DFT results

We ran HSEsol on FeTa$_{5}$ [No. 123] (biaxially strained by -1.2% in the (100) plane) and found that its calculated band gap E$_{g}$ is 0.0 eV.
When RhRu$_{2}$LuB$_{2}$ [No. 65] is calculated with MVS, the density of states within about 0.2 eV of the Fermi energy is 0.498 states/eV per atom.
When AlB$_{2}$P$_{2}$As [No. 119] is calculated with DFT-PBEsol, the ΔH$_{f}$ is -0.2 eV per atom.
When BeK$_{2}$GeTe$_{4}$ [No. 82] (biaxially strained by +3% in the (001) plane) is calculated with DFT-PBEsol, the mean atomic volume is 33 Å^3/atom.
When IrMoWTi [No. 216] is calculated with PBEsol+DMFT, the largest screened d-shell local moment in the paramagnetic phase is 0.092 μB, the max. d-shell μ$_{inst}$ is 1.672 μB and the mass enhancement factor is 1.052.
We ran DFT-PBEsol on AlCoVLi [No. 216] (biaxially strained by +2.4% in the (001) plane) and found that its calculated E$_{g}$ (direct) is 0.797 eV.
When Ti2PtPdIn2 [P-6m2] is calculated with MACE-MPA-0 (machine-learned potential), the mean atomic volume is 17 Å^3/atom.
When ScLuTe$_{2}$BrCl [No. 25] (biaxially strained by +3% in the (001) plane) is calculated with HSE06+D3, the mean atomic volume is 33 Å^3/atom.
We ran DFT-PBEsol on MgSbO$_{3}$ [No. 148] (same cell size and shape as MgBiO$_{3}$) (remark: without LO-TO splitting) and found that its highest optical phonon frequency at Γ is 544 cm^-1.
When Zn$_{2}$Rb$_{2}$H$_{4}$ClF [No. 139] is calculated with PET-MAD-S 1.6 (machine-learned potential) (remark: without LO-TO splitting), the highest optical phonon frequency at Γ is 876 cm^-1.
We ran DFT-PBEsol on PbLaKSeTe2 [Cmcm] and found that its calculated E$_{g}$ (direct) is 0.913 eV.
We ran GAM on Sr$_{2}$P [No. 58] and found that its density of states within about 0.2 eV of the Fermi energy is 0.941 states/eV per atom.
We ran HISS on Sn4ZnTe5 [I4] and found that its calculated band gap E$_{g}$ is 0.0 eV.
When ZrCaGe$_{2}$O$_{7}$ [No. 5] is calculated with DFT-HSE06, the calculated band gap E$_{g}$ is 6.0 eV.
When NiWHf$_{2}$ [No. 123] is calculated with DFT-r2SCAN, the calculated band gap E$_{g}$ is 0.0 eV.
When AlYLuMg [No. 216] (same cell size and shape as MgLaYAl) is calculated with DFT-r2SCAN, the density of states within about 0.2 eV of the Fermi energy is 0.586 states/eV per atom and the average v$_{F}$ is 4.500 10⁵ m/s.
We ran DFT-PBEsol on V$_{2}$HfN [No. 129] (same cell size and shape as HfTa$_{2}$N) (remark: without LO-TO splitting) and found that its highest optical phonon frequency at Γ is 436 cm^-1.
When ordered Sn$_{0.5}$Ge$_{0.5}$ [No. 187] (uniaxial strain ∥ [0001]: -2%) is calculated with PET-OMat-S (machine-learned potential), the mean atomic volume is 30 Å^3/atom.
We ran BEEF-vdW on Mg6La4CuAg [Fmm2] and found that its ΔH$_{f}$ is -0.1 eV per atom.
We ran PET-OMat-S (machine-learned potential) on ordered In$_{0.25}$Ga$_{0.75}$Sb [No. 8] and found that its mean atomic volume is 32 Å^3/atom.
We ran r²SCAN+rVV10 on SnBa$_{2}$I$_{6}$ [No. 12] and found that its mass density is 4.641 g cm⁻³, its mean nearest-neighbour (NN) spacing is 3.283 angstrom, its cell parameter a is 19.17 angstrom, its b lattice parameter is 4.891 angstrom, its cell length c is 8.814 angstrom and its cell angle beta (conventional cell) is 90.14 °.
We ran PET-OMat-S (machine-learned potential) on Al5InAs6 [P-31m] (-3% uniaxial strain along [1-100], other dimensions held) and found that its lowest zone-center optical phonon frequency (negative if imaginary) is 63.16 cm^-1.
We ran HSE12s on Pt$_{2}$FeSb [No. 139] (same cell size and shape as FeRh$_{2}$Sb) and found that its density of states within about 0.2 eV of the Fermi energy is 0.311 states/eV per atom, its spin polarization P close to the Fermi level is 3.23 % and its maximum atom-resolved spin moment is 3.556 μB.
When InCuAuZr [No. 216] (same cell size and shape as ZrIrCuIn) is calculated with DFT-r2SCAN, the density of states within about 0.2 eV of the Fermi energy is 0.326 states/eV per atom, the average v$_{F}$ is 7.027 10⁵ m/s, the ħω_p (directional average) is 5.240 eV and the ρ$_{0λ}$ averaged over transport directions is 13.69 10⁻¹⁶ Ω m².